Computed values

compound  symmetry  system  functional  remark  result
HfZrOsAu<sub>2</sub>(1 1 0) slab  I4mm  -  RPBE  -  E<sub>ads</sub>(H) from RPBE -0.71 eV
Rh<sub>3</sub>SbTe<sub>2</sub>(0 1 0) slab  Cmcm  -  RPBE  -  E<sub>ads</sub>(H) from RPBE -0.18 eV
CuCo<sub>5</sub>Se<sub>8</sub>(3 1 0) slab  F-43m  -  RPBE  -  E<sub>ads</sub>(H) from RPBE -0.02 eV
RhPtP  F-43m  (111) surface  RPBE  -  E<sub>ads</sub>(H) from RPBE 0.00 eV; E<sub>ads</sub>(S) from RPBE 0.18 eV; DFT-RPBE ΔΔE_ads(H − S) -0.19 eV
RhZnSb(1 1 1) slab  Fm-3m  -  RPBE  -  E<sub>ads</sub>(H) from RPBE -0.25 eV
MnCo<sub>10</sub>Al<sub>9</sub>(1 3 0) slab  P1  -  RPBE  -  E<sub>ads</sub>(H) from RPBE -0.61 eV; E<sub>ads</sub>(N) from RPBE -0.56 eV; DFT-RPBE ΔΔE_ads(H − N) -0.05 eV
MoPd2  P63/mmc  (0001) surface  RPBE  -  E<sub>ads</sub>(H) from RPBE 0.15 eV; energy of adsorption of OH (GGA-RPBE) 0.74 eV; RPBE ΔΔE_ads (H − OH) -0.59 eV
ScMgNi<sub>4</sub>(1 1 1) slab  F-43m  -  RPBE  -  E<sub>ads</sub>(H) from RPBE -0.67 eV; E<sub>ads</sub>(N) from RPBE -0.53 eV; DFT-RPBE ΔΔE_ads(H − N) -0.14 eV
NiAu<sub>3</sub>Al<sub>8</sub>(1 1 1) slab  Pm-3m  slab: large  RPBE  -  E<sub>ads</sub>(H) from RPBE -0.25 eV; energy of adsorption of CO (GGA-RPBE) -0.94 eV; RPBE ΔΔE_ads (H − CO) 0.69 eV
Ti3Au2ZnAl6  P4/mmm  (113) surface  RPBE  -  E<sub>ads</sub>(H) from RPBE -0.37 eV
NaZr<sub>4</sub>C<sub>2</sub>O<sub>4</sub>(0 0 1) slab  P2/m  slab: large  RPBE  -  E<sub>ads</sub>(H) from RPBE 0.77 eV
HfCu<sub>2</sub>As<sub>2</sub>(01-11) slab  P-3m1  slab: large  RPBE  -  E<sub>ads</sub>(H) from RPBE 0.41 eV; energy of adsorption of CO (GGA-RPBE) -0.68 eV; RPBE ΔΔE_ads (H − CO) 1.09 eV
ordered ZnTe<sub>0.125</sub>Se<sub>0.875</sub>(1 1 0) slab  F-43m  -  RPBE  -  E<sub>ads</sub>(H) from RPBE 1.82 eV
Cu<sub>2</sub>InS<sub>3</sub>(3 1 -1) slab  Cc  -  RPBE  -  E<sub>ads</sub>(H) from RPBE -0.53 eV; energy of adsorption of OH (GGA-RPBE) 0.56 eV; RPBE ΔΔE_ads (H − OH) -1.09 eV
PdSiTe(1 0 0) slab  P2<sub>1</sub>3  -  RPBE  -  E<sub>ads</sub>(H) from RPBE -0.15 eV
Cr<sub>7</sub>Se<sub>12</sub>(1 0 -1) slab  C2/m  slab: large  RPBE  -  E<sub>ads</sub>(H) from RPBE 0.46 eV; energy of adsorption of OH (GGA-RPBE) 0.32 eV; RPBE ΔΔE_ads (H − OH) 0.13 eV
MgPd<sub>3</sub>TlSb(11-20) slab  P3m1  -  RPBE  -  E<sub>ads</sub>(H) from RPBE -0.04 eV; energy of adsorption of OH (GGA-RPBE) -0.28 eV; RPBE ΔΔE_ads (H − OH) 0.23 eV
TaWCoSn(1 1 0) slab  I4/mmm  slab: large  RPBE  -  E<sub>ads</sub>(H) from RPBE -0.69 eV
Ta<sub>12</sub>SnSe<sub>3</sub>(0 0 1) slab  P4mm  slab: large  RPBE  relaxed again to a c axis 22% longer than its try's  E<sub>ads</sub>(H) from RPBE 0.07 eV; E<sub>ads</sub>(N) from RPBE -0.38 eV; DFT-RPBE ΔΔE_ads(H − N) 0.45 eV
Ni<sub>26</sub>Bi<sub>15</sub>S<sub>16</sub>(0 1 0) slab  Pm  -  RPBE  relaxed again to a volume 11% larger than its try's  E<sub>ads</sub>(H) from RPBE 0.03 eV
CuCo<sub>4</sub>Pd<sub>2</sub>Te<sub>12</sub>(0 0 1) slab  C2/m  -  RPBE  -  E<sub>ads</sub>(H) from RPBE 0.40 eV
MnAlB  Cmcm  (010) surface, slab: large  RPBE  -  E<sub>ads</sub>(H) from RPBE -0.37 eV; E<sub>ads</sub>(N) from RPBE -0.86 eV; DFT-RPBE ΔΔE_ads(H − N) 0.49 eV
ZrAs<sub>2</sub>(2 1 0) slab  Pnma  slab: large  RPBE  -  E<sub>ads</sub>(H) from RPBE 0.10 eV; energy of adsorption of OH (GGA-RPBE) -1.08 eV; RPBE ΔΔE_ads (H − OH) 1.19 eV
Ra<sub>3</sub>Pb<sub>2</sub>O<sub>3</sub>(0 0 1) slab  P4/nmm  -  RPBE  relaxed again to a volume 8% larger than its try's  E<sub>ads</sub>(H) from RPBE -0.44 eV
Mo3Ga3Si2As  C2  (20-1) surface  RPBE  -  E<sub>ads</sub>(H) from RPBE -0.26 eV
Zr<sub>5</sub>Bi<sub>3</sub>S(0001) slab  P6<sub>3</sub>/mcm  -  RPBE  -  E<sub>ads</sub>(H) from RPBE -0.73 eV
Ru5Os3PdPt  R-3m  (0001) surface  RPBE  relaxed again to a volume 8% larger than its try's  E<sub>ads</sub>(H) from RPBE -0.31 eV
Mn<sub>2</sub>Cu<sub>2</sub>Sn<sub>3</sub>(1 0 1) slab  Pnma  slab: large  RPBE  -  E<sub>ads</sub>(H) from RPBE -0.18 eV; E<sub>ads</sub>(S) from RPBE -0.95 eV; DFT-RPBE ΔΔE_ads(H − S) 0.77 eV
KAu<sub>3</sub>Pb<sub>6</sub>(1 0 -1) slab  P2<sub>1</sub>/m  -  RPBE  relaxed again to a volume 9% larger than its try's  E<sub>ads</sub>(H) from RPBE 0.53 eV; E<sub>ads</sub>(O) from RPBE 0.94 eV; DFT-RPBE ΔΔE_ads(H − O) -0.40 eV
TiCu<sub>2</sub>P<sub>2</sub>(01-11) slab  P-3m1  slab: large  RPBE  -  E<sub>ads</sub>(H) from RPBE 0.61 eV; energy of adsorption of CO (GGA-RPBE) -0.54 eV; RPBE ΔΔE_ads (H − CO) 1.14 eV
Tc<sub>5</sub>Ge<sub>2</sub>As<sub>5</sub>(0 0 1) slab  P-4n2  -  RPBE  -  E<sub>ads</sub>(H) from RPBE -0.31 eV; energy of adsorption of OH (GGA-RPBE) -0.49 eV; RPBE ΔΔE_ads (H − OH) 0.18 eV
Zr<sub>3</sub>Pt<sub>10</sub>Au<sub>2</sub>(0001) slab  P3m1  -  RPBE  -  E<sub>ads</sub>(H) from RPBE -0.21 eV; energy of adsorption of OH (GGA-RPBE) 1.21 eV; RPBE ΔΔE_ads (H − OH) -1.42 eV